An O atom (bonded to 1 In, 1 Ga and 1 Zn; 2.80 Å from the defect) at an O vacancy (charge 0; the missing O was bonded to 2 In and 1 Ga; nearest metals In at 1.0 Å, In at 2.2 Å, Ga at 2.9 Å, Ga at 3.4 Å and Zn at 3.7 Å) in amorphous InGaZnO<sub>4</sub> quenched at 270 K/ps was studied in r²SCAN (remark: such values missed their lab check; a learned potential made the glass; the structure isn't a minimum in HSE06), where its NQCC C_Q for ¹⁷O equals 5.32 MHz and its asymmetry parameter η of the electric field gradient tensor equals 0.29.